Simulation summary

| compound | case | method | remark | result |
|---|---|---|---|---|
| β-Si3N4(0001) (6.0 NH2/nm², 6.0 NH/nm²) | C atom (in a molecule with no bond to the surface; bonded to 2 H and 2 C; one of 2 alike) of intact adsorbed BuOH, adsorbed at a surface density of 0.67 × 10¹⁴ per cm² | r2SCAN+rVV10 | - | C–H bond length 1.10 Å; shortest C-C bond distance 1.52 Å; d_max(C–C) 1.53 Å; Δz above the uppermost heavy atom of the adsorbate-free surface 3.6 Å |
| α-cristobalite SiO2(101) with 4.9 single silanols per nm² | C atom (in C12H14Y; bonded to 3 H and C; one of 2 alike) of the adsorbed product of the step O-H* + Y(MeCp)3 → O-Y(MeCp)2* + MeCpH, coverage 0.61 per nm² | r2SCAN+rVV10 | the product may have lower forms | C–H bond length 1.09 Å; carbon–carbon bond length 1.50 Å; Δz above the uppermost heavy atom of the adsorbate-free surface 2.0 Å |
| bare α-Al2O3(0001) | C atom (bonded to H and C, and to Al of the surface) of intact adsorbed C2H2, coverage 0.73 per nm² | r2SCAN+rVV10 | - | C–H bond length 1.08 Å; carbon–carbon bond length 1.32 Å; C(adsorbate)-Al(surface) bond distance 1.92 Å; Δz above the uppermost heavy atom of the adsorbate-free surface 2.2 Å |